First-principles data

At the DFT (r2SCAN) level, tetragonal HfTiCuAu in #99 shows an absolute value of the nuclear quadrupole coupling constant of titanium of 14.1 MHz, a highest nuclear quadrupole resonance frequency of titanium of 3.03 MHz, an electric field gradient Vzz at Cu of -1.97 ×10²¹ V/m², a η of the EFG at Cu of 0.00, an absolute value of the nuclear quadrupole coupling constant of copper of 10.5 MHz and a highest nuclear quadrupole resonance frequency of copper of 5.23 MHz.
According to DFT (r2SCAN), orthorhombic TiNbSb in #62 has an absolute value of the nuclear quadrupole coupling constant of niobium of 46.6 MHz, a highest nuclear quadrupole resonance frequency of niobium of 7.43 MHz, an electric field gradient Vzz at Sb of 5.79 ×10²¹ V/m², a η of the EFG at Sb of 0.88, an absolute value of the nuclear quadrupole coupling constant of antimony of 76.0 MHz and a highest nuclear quadrupole resonance frequency of antimony of 20.5 MHz.
At the DFT (r2SCAN) level, La6Mg2CoN in I4/m shows an absolute value of the nuclear quadrupole coupling constant of cobalt of 57.1 MHz, a highest nuclear quadrupole resonance frequency of cobalt of 12.2 MHz, an electric field gradient Vzz at N of 1.70 ×10²¹ V/m², a η of the EFG at N of 0.00, an absolute value of the nuclear quadrupole coupling constant of nitrogen of 0.842 MHz and a highest nuclear quadrupole resonance frequency of nitrogen of 0.631 MHz.
At the r2SCAN+rVV10 level, tetragonal Ag2MgGeSe4 in #82 shows an absolute value of the nuclear quadrupole coupling constant of germanium of 0.377 MHz, a highest nuclear quadrupole resonance frequency of germanium of 0.063 MHz, an electric field gradient Vzz at Se of 31.0 ×10²¹ V/m² and a η of the EFG at Se of 0.07.
At the DFT (r2SCAN) level, tetragonal Mg2Ni2Cu in #127 shows an absolute value of the nuclear quadrupole coupling constant of nickel of 11.4 MHz, a highest nuclear quadrupole resonance frequency of nickel of 5.71 MHz, an electric field gradient Vzz at Cu of 5.34 ×10²¹ V/m², a η of the EFG at Cu of 0.00, an absolute value of the nuclear quadrupole coupling constant of copper of 28.4 MHz and a highest nuclear quadrupole resonance frequency of copper of 14.2 MHz.
At the DFT (r2SCAN) level, Ti3Ni3Pd in P63/m shows an absolute value of the nuclear quadrupole coupling constant of nickel of 23.5 MHz, a highest nuclear quadrupole resonance frequency of nickel of 12.1 MHz, an electric field gradient Vzz at Pd of -4.83 ×10²¹ V/m², a η of the EFG at Pd of 0.00, an absolute value of the nuclear quadrupole coupling constant of palladium of 77.1 MHz and a highest nuclear quadrupole resonance frequency of palladium of 23.1 MHz.
At the DFT (r2SCAN) level, BaPdCuGa2 in P4/nmm shows an absolute value of the nuclear quadrupole coupling constant of palladium of 76.9 MHz, a highest nuclear quadrupole resonance frequency of palladium of 23.1 MHz, an electric field gradient Vzz at Cu of -0.43 ×10²¹ V/m², a η of the EFG at Cu of 0.00, an absolute value of the nuclear quadrupole coupling constant of copper of 2.28 MHz and a highest nuclear quadrupole resonance frequency of copper of 1.14 MHz.
At the r2SCAN+U level, trigonal CoGeTeO6 in #163 shows an absolute value of the nuclear quadrupole coupling constant of oxygen of 7.34 MHz and a highest nuclear quadrupole resonance frequency of oxygen of 2.06 MHz.
According to DFT (r2SCAN), BaZrTeO6 in P-31c has an absolute value of the nuclear quadrupole coupling constant of zirconium of 31.1 MHz, a highest nuclear quadrupole resonance frequency of zirconium of 9.33 MHz, an electric field gradient Vzz at Te of 0.033 ×10²¹ V/m², a η of the EFG at Te of 0.00, an electric field gradient Vzz at O of 9.85 ×10²¹ V/m² and a η of the EFG at O of 0.15.
According to DFT (r2SCAN), rhombohedral ZrZnPN in #166 has an absolute value of the nuclear quadrupole coupling constant of nitrogen of 0.577 MHz and a highest nuclear quadrupole resonance frequency of nitrogen of 0.433 MHz.
At the DFT (r2SCAN) level, orthorhombic Ti3MoGa in #63 shows an absolute value of the nuclear quadrupole coupling constant of gallium of 2.35 MHz and a highest nuclear quadrupole resonance frequency of gallium of 1.30 MHz.
According to r2SCAN+U, triclinic MgFe2NbO6 in #1 has an absolute value of the nuclear quadrupole coupling constant of niobium of 44.0 MHz and a highest nuclear quadrupole resonance frequency of niobium of 7.32 MHz.
According to DFT (r2SCAN), orthorhombic ZnAlON in #29 has an absolute value of the nuclear quadrupole coupling constant of aluminum of 13.7 MHz, a highest nuclear quadrupole resonance frequency of aluminum of 4.07 MHz, an electric field gradient Vzz at O of -5.15 ×10²¹ V/m², a η of the EFG at O of 0.15, an absolute value of the nuclear quadrupole coupling constant of oxygen of 3.19 MHz and a highest nuclear quadrupole resonance frequency of oxygen of 0.953 MHz.
According to r2SCAN+rVV10, monoclinic BiIn2CrS6 in #11 has an absolute value of the nuclear quadrupole coupling constant of chromium of 17.9 MHz and a highest nuclear quadrupole resonance frequency of chromium of 8.96 MHz.
According to r2SCAN+U, Zn2NiIrO6 in P21/c has an absolute value of the nuclear quadrupole coupling constant of nickel of 17.0 MHz and a highest nuclear quadrupole resonance frequency of nickel of 8.51 MHz.
At the r2SCAN+rVV10 level, trigonal Rb2Pb2BiSb in #156 shows an absolute value of the nuclear quadrupole coupling constant of antimony of 209 MHz and a highest nuclear quadrupole resonance frequency of antimony of 62.6 MHz.